Q: What does DFT (r2SCAN) give for C-type thulium(III) oxide?
A: The Tm phonon band center is 149 cm^-1 and the O phonon band center is 428 cm^-1.

Task: estimate the DFT (r2SCAN) result for Th2B2C3 [Pnnm].
Answer: Th phonon band center 112 cm^-1, B phonon band center 615 cm^-1 and C phonon band center 543 cm^-1

Q: What does r2SCAN+U give for Ti3V2O9 [C2/c]?
A: The Ti phonon band center is 288 cm^-1, the V phonon band center is 283 cm^-1 and the O phonon band center is 444 cm^-1.

Q: What does r2SCAN+rVV10 give for monoclinic Cs2GeS4 [C2/m, No. 12]?
A: The Cs phonon band center is 56 cm^-1, the Ge phonon band center is 208 cm^-1 and the S phonon band center is 223 cm^-1.

Q: What does r2SCAN+rVV10 give for monoclinic CaSn5Te6 [C2/m, No. 12]?
A: The Ca phonon band center is 157 cm^-1, the Sn phonon band center is 71 cm^-1 and the Te phonon band center is 84 cm^-1.

Q: What does r2SCAN+rVV10 give for monoclinic Cs3Bi2 [C2/c, No. 15]?
A: The Cs phonon band center is 48 cm^-1 and the Bi phonon band center is 53 cm^-1.

Task: estimate the r2SCAN+U result for Ba3Co10O17 [R-3m].
Answer: Ba phonon band center 101 cm^-1, Co phonon band center 290 cm^-1 and O phonon band center 425 cm^-1

Q: What does DFT (r2SCAN) give for double perovskite LiLa2NbO6?
A: The Li phonon band center is 304 cm^-1, the La phonon band center is 125 cm^-1, the Nb phonon band center is 252 cm^-1 and the O phonon band center is 386 cm^-1.